* Ge₄SnSiN₈ (Pm): PBE alloy formation enthalpy from the P21/m parent compounds Ge₂SiN₄ and Ge₂SnN₄ 46.99 meV/atom